First-principles data

GGG (Gd3Ga5O12)
functional: hybrid DFT (HSE06)
calculated direct gap Eg^dir: 5.17 eV
measured: band gap = 5.7 eV (garnet, 298 K)

gamma-Ge3N4
functional: hybrid DFT (HSE06)
calculated direct gap Eg^dir: 3.49 eV
calculated Eg^SOC: 3.42 eV

Sr2RuO5 (C2, #5)
functional: DFT (r2SCAN)
calculated direct gap Eg^dir: 0.20 eV

TaTcO4 (I4_1md, #109)
functional: hybrid DFT (HSE06)
calculated direct gap Eg^dir: 2.05 eV
ρ: 8.39 g/cm^3
formation energy with respect to competing phases: 27 meV/atom

stannite-type Cu2CoGeS4
functional: HSEsol
calculated direct gap Eg^dir: 1.98 eV
calculated Eg^SOC: 1.96 eV
ρ: 4.46 g/cm^3
formation energy with respect to competing phases: -22 meV/atom
measured: density = 4.36 g/cm³ (tetragonal, from X-ray lattice parameters)

FePdSbO5 (Imma, #74)
functional: r2SCAN+U+rVV10
calculated direct gap Eg^dir: 1.53 eV

NaRh2NbO6 (C2/m)
functional: DFT (r2SCAN)
calculated direct gap Eg^dir: 1.87 eV

MnFeF5 (C2/c, #15)
functional: r2SCAN+U
calculated direct gap Eg^dir: 2.14 eV

AuNbN2 (R-3m, #166)
functional: hybrid DFT (HSE06)
calculated direct gap Eg^dir: 0.71 eV

rock-salt LaP, non-spin-polarized
functional: DFT (r2SCAN)
calculated direct gap Eg^dir: 0.36 eV

Y2Tc2O7 (Fd-3m, #227)
functional: hybrid DFT (HSE06)
calculated direct gap Eg^dir: 2.91 eV
ρ: 6.10 g/cm^3
formation energy with respect to competing phases: -36 meV/atom

RbGdCdSe3 (Cmcm, #63)
functional: hybrid DFT (HSE06)
calculated direct gap Eg^dir: 3.00 eV

Cs5Bi3Br10F4 (Fm-3m)
functional: HSEsol
calculated direct gap Eg^dir: 2.16 eV
ρ: 4.50 g/cm^3
formation energy with respect to competing phases: 91 meV/atom

tetragonal HfO2
functional: hybrid DFT (HSE06)
calculated direct gap Eg^dir: 6.45 eV
calculated Eg^SOC: 6.37 eV
measured: HfO2 (phase not stated): smallest direct gap = 5.9 eV, band gap = 6.0 eV (gate dielectric)

Ba2Mg3O5 (Cmcm, #63)
functional: DFT (r2SCAN)
calculated direct gap Eg^dir: 3.34 eV

MgS2O6F2 (P-3, #147)
functional: hybrid DFT (HSE06)
calculated direct gap Eg^dir: 8.69 eV

CaLaThB3N6 (P-1, #2)
functional: hybrid DFT (HSE06)
calculated direct gap Eg^dir: 3.05 eV

Na3Si3N5 (Cm, #8)
functional: hybrid DFT (HSE06)
calculated direct gap Eg^dir: 4.06 eV
ρ: 2.94 g/cm^3
formation energy with respect to competing phases: 71 meV/atom

Ag2W2O7 (Fd-3m, #227)
functional: hybrid DFT (HSE06)
calculated direct gap Eg^dir: 0.33 eV
calculated Eg^SOC: 0.17 eV
ρ: 8.42 g/cm^3
formation energy with respect to competing phases: 221 meV/atom

NaLiBeS2 (P3m1, #156)
functional: hybrid DFT (HSE06)
calculated direct gap Eg^dir: 4.23 eV

Sc2Ge2SeF13 (P-1, #2)
functional: hybrid DFT (HSE06)
calculated direct gap Eg^dir: 3.04 eV
calculated Eg^SOC: 3.03 eV

Ga2MoO5 (P-1, #2)
functional: DFT (r2SCAN)
calculated direct gap Eg^dir: 0.73 eV

Sr3Zn2O5 (Ccce, #68)
functional: DFT (r2SCAN)
calculated direct gap Eg^dir: 2.28 eV

MgCN2 (I-42d, #122)
functional: hybrid DFT (HSE06)
calculated direct gap Eg^dir: 5.78 eV